Computed values

[PBEsol0] Ti2PbCaO6 (space group Pmm2, No. 25): calculated energy gap = 4.52 eV